At the EAM (force field) level, Cu5Mg (space group P-62m) shows a C44 of 28.11 GPa, a Poisson's ratio from the Hill-averaged bulk and shear moduli of 0.411, a longitudinal acoustic velocity (polycrystalline average) of 4.404 km s⁻¹, a transverse wave speed c_T in a polycrystalline solid of 1.712 km s⁻¹ and an elastic Debye temperature θ_D of 239.0 K.